Simulation summary

crystal, functional, "min. Al-Al interatomic distance, d_min [Å]"
Σ61 (954)[-111] symmetric tilt grain boundary in fcc Al, r²SCAN, 2.54